Crystal, Symmetry, Case, Functional, Remark, Result
Si-terminated C54-TiSi₂(111) with subsurface interstitial N, -, "axes a < b < c, 1.5 N atoms/nm², most stable site 2.15 to 4.3 Å deep", rev-vdW-DF2, the clean surface is partly reconstructed, largest displacement of a host atom 0.38 Å; strain energy of the host lattice 0.75 eV
SrTiO₃, Pm-3m, "cubic perovskite structure, in tension along [110], other stresses relaxed", r2SCAN, "in r2SCAN the structure is unstable, or nearly so, even before it's strained; run without spin, though a magnetic state lies lower at the highest stress", true tensile stress (at 30% tensile strain) 52.8 GPa; true tensile stress (at 32.5% tensile strain) 54.4 GPa; true tensile stress (at 35% tensile strain) 55.7 GPa; true tensile stress (at 37.5% tensile strain) 56.6 GPa; true tensile stress (at 40% tensile strain) 56.9 GPa; true tensile stress (at 42.5% tensile strain) 56.7 GPa
gaseous HfI2, -, -, PBE0-D3(BJ), -, dipole moment 0.00 D; HOMO energy -6.06 eV; calculated HOMO-LUMO gap 3.47 eV; zero-point energy 2.5 kJ/mol; standard entropy at 298 K 328 J/(mol K); harmonic wavenumber of the strongest infrared band 222 cm-1
adlayer of EtCp on Ni/Si-terminated NiSi(111), -, 1.16 nm² cell, rev-vdW-DF2, "a forced packing, past saturation", work function (5.2 per nm²) 3.91 eV; mean Bader charge per adsorbate (5.2 per nm²) -0.60 e
a-InGaZnO₄, -, hydroxyl's O at interstitial H (charge +1), r2SCAN with half a core hole, such values missed their lab check; a learned potential made the glass; some sites aren't minima in HSE06; some sites include a lasting rearrangement of the glass, "shift of the onset of the O K-edge absorption (relative to the same atom without the defect, mean over the 4 sites where it's bonded to 1 Ga and 1 Zn) 1.93 eV; shift of the onset of the O K-edge absorption (relative to the same atom without the defect, mean over the 7 sites where it's bonded to 1 Ga and 2 Zn) 2.22 eV; shift of the onset of the O K-edge absorption (relative to the same atom without the defect, mean over the 6 sites where it's bonded to 2 In and 1 Ga) 2.09 eV; shift of the onset of the O K-edge absorption (relative to the same atom without the defect, mean over the 4 sites where it's bonded to 2 In and 1 Zn) 1.96 eV; shift of the onset of the O K-edge absorption (relative to the same atom without the defect, mean over the 3 sites where it's bonded to 3 In) 2.35 eV; shift of the onset of the O K-edge absorption (relative to the same atom without the defect, mean over the 8 sites where it's bonded to 1 In and 1 Ga) 1.94 eV"
clean Cu(111) surface, -, "reaction [C6H13S]* + Hf(NMe2)4 → NMe2* + [C6H13S]Hf(NMe2)3 (Hf(NMe2)4 = tetrakis(dimethylamido)hafnium) at a full inhibitor layer of hexanethiol (bound by HexSH → C6H13S* + ½ H2; 6.1 per nm²), less one molecule per cell,, 1.48 nm² cell, gas at 10 Pa", transition-state theory on rev-vdW-DF2//r2SCAN+rVV10, "not checked against measurements; from a constrained structure, not a true saddle; with estimated vibrations", log10 of the rate constant of the reaction from the adsorbed state in s⁻¹ (250 °C) -48.2
a regular Hf-O bond near the interface of amorphous HfO2 on amorphous In2O3, -, "2.0 Å into the amorphous HfO2 from interface 1, total charge 0, reaction: among the atoms of Hf-O + HF, a step that breaks In-O, In-O, In-O, In-O, In-O, Hf-O, Hf-O, Hf-F, Hf-O, Hf-O and Hf-F and forms In-O, In-O, In-O, In-O, Hf-O, Hf-O, Hf-F, Hf-F, Hf-O and Hf-O", r2SCAN, one path at one site in one model; may include a change elsewhere in the stack; not checked against measurements, energy of the initial state relative to the neutral site alone and HF in the gas -1.09 eV; energy of the final state relative to the neutral site alone and HF in the gas -0.51 eV
the gas-phase dissociative ionization e⁻ + BH3(PMe3) → BH3⁺ + PMe3 + 2 e⁻, -, -, ωB97M-V//ωB97X-D3(BJ), not checked against measurements, thermochemical threshold energy at 0 K 13.50 eV
clean Ru(0001) surface, -, "reaction [C6H13S]* + Ru(tmm)(CO)3 → [C6H13S]Ru(tmm)(CO)2* + CO (Ru(tmm)(CO)3 = tricarbonyl(trimethylenemethane)ruthenium) at a full inhibitor layer of hexanethiol (bound by HexSH → C6H13S* + ½ H2; 5.7 per nm²), less one molecule per cell,, 1.57 nm² cell, gas at 10 Pa", transition-state theory on r2SCAN+rVV10, "not checked against measurements; from a constrained structure, not a true saddle; the final products' energy is unknown; with estimated vibrations", "log10 of the net rate per site in s⁻¹, ignoring competing reactions (150 °C) -23.5; log10 of the net rate per site in s⁻¹, ignoring competing reactions (250 °C) -19.2; log10 of the net rate per site in s⁻¹, ignoring competing reactions (350 °C) -16.3"
Si(110) surface with each topmost Si atom capped by one hydrogen atom, -, "reaction PH3 → PH2* + H* (opening one of the surface's Si-Si bonds), 1.25 nm² cell, gas at 10 Pa", transition-state theory on ωB97M-V//r2SCAN+rVV10, r2SCAN+rVV10 missed its lab check on sticking probabilities, "Arrhenius activation energy of the reaction from the adsorbed state (250 °C) 2.06 eV; log10 of the rate constant of the reaction from the adsorbed state in s⁻¹ (250 °C) -8.9; log10 of the reverse rate constant in s⁻¹ (250 °C) -3.7; log10 of the forward rate per site in s⁻¹, ignoring the reverse reaction (250 °C) -17.0"
"TiN(111), with a full layer of O in the places of the next N, and H on one O in three", -, "butanethiol adsorbed, 0.93 nm² cell, gas at 10 Pa", transition-state theory on rev-vdW-DF2//r2SCAN+rVV10, not checked against measurements, "log10 of the equilibrium fractional coverage by the intact molecule, ignoring reactions (250 °C) -6.7"
"Ir/Cu(2 ML)/Ir(111) with the overlayer pseudomorphic, single adatom", -, -, PBEsol, "not checked against measurements; the adatom is metastable, as it's lower once it enters or rearranges the surface; it's partly embedded in the top layer; the added element's arrangement is assumed", hopping diffusion barrier in the easiest direction 0.503 eV; barrier for exchange with a surface atom 0.035 eV